Computed values

At the rev-vdW-DF2 level, Al(N(CH₃)₂)(C₂H₅)(ads) on Al-terminated ZrAl₃(110) in the D0₂₃ structure shows a shortest Al–Zr bond length between adsorbate and surface of 2.83 angstrom, a shortest aluminum-aluminum bond from adsorbate to surface of 2.86 angstrom, a shortest N–Al bond length between adsorbate and surface of 2.00 angstrom, a d(Al–C) in the adsorbate of 2.00 angstrom, a C–C bond length in the adsorbate of 1.54 angstrom and a d(Al–N) in the adsorbate of 1.99 angstrom.
According to r²SCAN, a Zn atom (bonded to 4 O; 2.45 Å from the defect) at an O vacancy holding one H (charge +1; as H on metal; the missing O was bonded to 1 Ga and 3 Zn; nearest metals Ga at 1.8 Å, Zn at 2.3 Å, Zn at 2.4 Å, Zn at 2.5 Å and Zn at 3.6 Å) in amorphous Ga-Zn-O with Ga:Zn = 1:2 (remark: not checked against measurements; a learned potential made the glass; without the cell's charged background, about 0.2 eV higher per unit of positive charge; with the core hole its sign may differ) has an initial-state Zn 1s core-level binding energy shift relative to the Zn average in the defect-free film of 0.09 eV and a ΔE_B(Zn 1s, initial state) with respect to the same site in the defect-free cell of -0.33 eV.
According to harmonic transition-state theory on rev-vdW-DF2, SiHCl₃* → SiHCl₂* + Cl* on CoSi₂(111), Si-terminated, 6.3 CH₂CHCH₂ nm⁻² precoverage (A = 1.12 nm²) (remark: this method missed its lab check on clean surfaces' barriers; the surface itself rearranges; the layer rearranges into a higher form than its reference, and a lower one may exist; an adsorbed state may be short-lived; the search may have missed a lower arrangement of the layer; the barrier may be too low, as DFT didn't follow the whole path) has a log10 of the reverse reaction rate per site in s⁻¹ at unit coverages and 300 °C of -6.0.
At the r2SCAN ΔSCF on r2SCAN+rVV10 geometries level, a surface O atom (bonded to 2 Hf, and to C of the adsorbate; 0.1 Å below the adsorbate-free surface's top heavy atom) beside reacted hexafluorobutadiene (turned into C4HF6 (with H from the slab, on Hf and O)) on hydroxylated (001) face of monoclinic-phase HfO₂ bearing 7.6 bridging OH groups per square nanometer (adsorption density 0.95 nm⁻²) (remark: its lab check passed, but had no case like this; other products may be lower) shows an O 1s binding energy (referenced to the vacuum level of the adsorbate-free surface, calibrated to one measured line) of 537.89 eV, a ΔBE(O 1s) vs. the substrate peak of 2.59 eV, a ΔBE_initial(O 1s) vs. substrate peak of 1.55 eV and an O 1s core-level shift from the substrate line (final-state part only) of 1.04 eV.
According to HSE06 ΔSCF on r2SCAN+rVV10 geometries, a Cl atom (bonded to Si of the surface) of adsorbed atomic Cl on Si(100)-(2×1), with one H on each dimer atom (coverage 0.85 per nm²) (remark: its lab check passed, but had no case like this; a bond of the surface opens) has a Cl 2p3/2 binding energy (referenced to the vacuum level of the adsorbate-free surface, calibrated to one measured line) of 203.92 eV.
According to harmonic transition-state theory on r2SCAN+rVV10//rev-vdW-DF2, bond scission RuO₄* → RuO₃* + O* on Ru/Si-terminated CsCl-structure RuSi(110) bearing 16.5 Ru per nm² (A = 0.97 nm²) (remark: the same calculation in rev-vdW-DF2 missed its lab check on clean surfaces' barriers; the surface itself rearranges; may include the slab's own magnetism; it may split as it lands; the program warned about an electronic state; may be too fast, as any rise to the separated fragments isn't counted) has a log₁₀ of the forward rate constant k_f (s⁻¹) at 200 °C of 10.9, a log₁₀ of the forward rate constant k_f (s⁻¹) at 300 °C of 11.2 and a log₁₀ of the forward rate constant k_f (s⁻¹) at 400 °C of 11.4.
At the r²SCAN level, a Ga atom (neighbours O at 1.87, 2.00, 2.05 and 2.06 Å; H at 1.52 Å; nearest metal Ga at 3.03 Å; 1.52 Å from the defect) at an O vacancy with one H 2.5 Å away (charge -1; as H on metal; the missing O was bonded to 3 Ga; the metals nearest to the vacant site are Ga at 1.1 Å, Ga at 1.6 Å, Ga at 2.5 Å, Ga at 3.1 Å and Ga at 3.4 Å) in Ga₂O₃ (amorphous) (remark: not checked against measurements; a learned potential made the glass; metals trap two of the electrons; without the cell's charged background, about 0.2 eV higher per unit of positive charge; with the core hole its sign may differ) shows an initial-state Ga 1s core-level binding energy shift relative to the Ga average in the defect-free film of -0.37 eV and a ΔE_B(Ga 1s, initial state) with respect to the same site in the defect-free cell of -0.56 eV.
At the PBEsol level, diffusion of the pair of substitutional Al and a vacancy on Ti sites along the Σ11 (113)[1-10] symmetric tilt grain boundary in rock-salt TiN (remark: not checked against measurements; not relaxed in its magnetic state) shows a migration activation energy E_a,m parallel to [11̄0] of 2.43 eV, an excess migration barrier over bulk for the easiest direction of -1.51 eV and a migration barrier in the easiest direction minus the bulk's, plus the segregation energy of -2.37 eV.
At the r²SCAN level, an In atom (with a share of the trapped electrons; neighbours O at 2.08, 2.14, 2.19, 2.29 and 2.43 Å; nearest metal Ga at 2.85 Å; 2.31 Å from the defect) at an O vacancy (charge 0; the missing O was bonded to 3 In and 1 Ga; nearest metals In at 1.5 Å, Ga at 1.8 Å, In at 2.3 Å, In at 2.4 Å and Zn at 3.0 Å) in amorphous In-Ga-Zn oxide (In:Ga:Zn = 3:1:2) (remark: such values missed their lab check, which had only other elements; a learned potential made the glass; it may ionize in a larger cell) shows a ¹¹⁵In NQCC (C_Q) of 241 MHz and an asymmetry parameter η of the electric field gradient tensor of 0.42.
At the TASK level, a V_Ge center in the near-interface region of SiO₂-on-Si₀.₅Ge₀.₅(001) with Si₀.₅Ge₀.₅ strained in plane to Si (at a depth of 6.4 Å in the Si₀.₅Ge₀.₅ from interface 1, with 2 Ge + 2 Si as nearest neighbors) (remark: one site in one model; a nearby site is lower; a lower state of another sort isn't counted; the defect moves or rebonds away from this site; the same calculation in HSE06 missed its lab check) shows an effective U for charge state -3 of 0.26 eV.
According to BEEF-vdW on rev-vdW-DF2 geometries, an ordered monolayer of the carboxylic acid C12H24O3 (R-COOH → RCOO* + ½ H2, R = 11-hydroxyundecyl) on pristine Pt(111) (4.28 molecules per square nanometre, with 2 in the computational cell) (remark: this kind of calculation missed its lab check; such changes were mostly too negative) has a work function change upon coating of -2.27 eV.
At the PBEsol on r2SCAN+rVV10 geometries level, a free-standing (111) slab of polar orthorhombic (Pca21) ZrO₂ with 6 cation layers (c-polarized, +P face with 1 extra OH⁻ and −P face with 1 extra H⁺, doped 1 Sr for Zr with 1 O vacancy per 46 Å² cell, dopants at the +P surface) (remark: the same calculation in r2SCAN+rVV10 missed its lab check; includes a lasting rearrangement of the host; the doped film is only metastable with the dopants in the middle) shows a dopant segregation energy referenced to the mid-film site, negative when segregation is favored of -2.672 eV per Sr.